{"formula": "structure no. 563011 of silicon after addition of 1 carbon and 2 silicon atom(s)", "xc": "PBEsol", "energy relative to the initial configuration [eV]": -2.46}